According to DFT-r2SCAN, CLa6Mg23 (Fm-3m, No. 225) has a resistivity rise at 300 K of 0.36 % per K, a resistivity at 77 K of 28 μΩ cm, a resistivity of 8nm wire along best of three axes at 300 K of 220 μΩ cm, a current weighted mean free path at 300 K of 3.3 nm, a Drude lifetime at 300 K of 9.3 fs and an electronic thermal conductivity by Wiedemann Franz at 300 K of 4.4 W/(m K).

According to PBEsol + spin-orbit coupling, CaPtSi3 (I4mm) has a resistivity rise at 300 K of 0.39 % per K, a resistivity at 77 K of 2.9 μΩ cm, a resistivity of 8nm wire along best of three axes at 300 K of 42 μΩ cm, a current weighted mean free path at 300 K of 8.3 nm, a Drude lifetime at 300 K of 10 fs and an electronic thermal conductivity by Wiedemann Franz at 300 K of 31 W/(m K).

According to DFT-r2SCAN, AgBiPd2 (Fm-3m, No. 225) has a resistivity rise at 300 K of 0.34 % per K, a resistivity at 77 K of 5.3 μΩ cm, a resistivity of 8nm wire along best of three axes at 300 K of 37 μΩ cm, a current weighted mean free path at 300 K of 5.8 nm, a Drude lifetime at 300 K of 6.1 fs and an electronic thermal conductivity by Wiedemann Franz at 300 K of 32 W/(m K).

At the PBEsol + spin-orbit coupling level, half-Heusler MgCuBi (F-43m) shows a resistivity rise at 300 K of 0.35 % per K, a resistivity at 77 K of 3.4 μΩ cm, a resistivity of 8nm wire along best of three axes at 300 K of 37 μΩ cm, a current weighted mean free path at 300 K of 19 nm, a Drude lifetime at 300 K of 25 fs and an electronic thermal conductivity by Wiedemann Franz at 300 K of 42 W/(m K).